ordered In0.5Al0.5Se (C2/m, No. 12) | r2SCAN | V/N: 29.3 A^3/atom
NaPSe3 (P-1, No. 2) | r2SCAN-L (remark: doubtful: it includes the strain energy of another functional's geometry) | formation energy per atom: -0.48 eV atom⁻¹
FeSb2F8 (C2/m) | HSE06 | maximum atom-resolved spin moment: 3.632 μB
Zn3Mo2O9 (P21/m), Ag substituting for Mo (site 2 of 2), 1 in 4 | HISS (remark: doubtful) | computed largest energy gap near the Fermi level: 1.554 eV | computed highest occupied to lowest unoccupied eigenvalue gap: 1.554 eV | total spin magnetic moment of the cell: 1 μB | maximum atom-resolved spin moment: 0.716 μB
MnGaAl (P42/mmc), neutral Ga-on-Mn antisite, 24-atom cell | PBEsol+DMFT | largest long-lived d-shell local moment in the paramagnetic state: 1.440 μB | maximum short-time (τ = 0) d-shell moment: 2.342 μB
ordered PtS0.5Se1.5 (Cm, No. 8) | LDA | computed band gap E_g: 0.00 eV
ZrCl2I2 (P2/c, No. 13), neutral Cu in an interstitial position, 30-atom supercell, referenced to the pure elements | rVV10 (remark: doubtful) | ΔE_f: 0.95 eV
Fe8Ni2In3Ga (Pm, No. 6) | PBEsol | near-Fermi-level density of states (DOS, window half-width ≈ 0.4 eV): 0.610 states/eV per atom | spin polarization around the Fermi energy: -11.15 % | maximum atom-resolved spin moment: 2.434 μB | mixing energy relative to Fe4NiGa2 and Fe4NiIn2 in the R-3m structure: 12.29 meV/atom
TiRuRhZn (F-43m, No. 216), (110) surface, 4.3 Å thick film | LDA (remark: doubtful: it includes the strain energy of another functional's geometry) | surface energy γ: 2.59 J/m²
In4Sn5 (C2/m, No. 12), (010) surface, 4.8 Å thick film | r2SCAN+SOC | near-Fermi-level density of states (DOS, window half-width ≈ 0.2 eV): 0.404 states/eV per atom
ordered Ta0.2Nb0.8Mn (P4/mmm, No. 123) | r2SCAN+SOC | near-Fermi-level density of states (DOS, window half-width ≈ 0.2 eV): 0.263 states/eV per atom
TaMo4Se10 (P1), Sb substituting for Mo (site 3 of 4), 1 in 8 | rVV10 | length of lattice vector a: 5.974 Å | lattice parameter b: 6.777 Å | c-axis length: 9.154 Å | ⟨d⟩ from the doped site to its 6 NNs: 2.781 Å | change in cell volume per atom: 3.899 %